We ran HSE06 on Pd2TiTe2 (I-42d) and found that its calculated Eg (direct) is 0.91 eV. When RbBr2Cl (Pnma) is calculated with G0W0 with spin-orbit coupling, the calculated electronic band gap is 4.7 eV. We ran r²SCAN+rVV10 on BaMg2In2 (I4/mmm) and found that its calculated electronic band gap is 0.0 eV. When H5O2F (P2_12_12) is calculated with r2SCAN, the volumetric mass density is 1.55 g/cm³, the decomposition energy ΔEd (compound minus competing phases) is 49 meV atom⁻¹ and the cohesive energy (E_coh) is 3.46 eV atom⁻¹.